First-principles data

compound; space group; case; theory; remark; result
Ga4Al4P3As5; Pm; neutral Al vacancy (site 4 of 4), 32-atom cell, from the pure elements; MACE-MPA-0 (machine-learned potential); -; formation energy 3.78 eV
CdBiO2Cl; -; sheet; PBEsol; -; ionization potential 6.84 eV
Ga4Bi3Sb; I4mm; Ge substituting for Bi (site 2 of 2), 1 in 12; PBE; -; "unit-cell edge length c 10.12 angstrom; mean dopant–neighbour distance over the 4 closest atoms 2.715 angstrom; volume change per atom -1.327 %"
L11 NiCu; -; -; PBEsol; doubtful; "near-Fermi-level density of states (DOS, window half-width ≈ 0.2 eV) 0.839 states/eV per atom; spin polarisation of the electronic states near the Fermi level -23.67 %; maximum local spin moment 0.183 Bohr magnetons"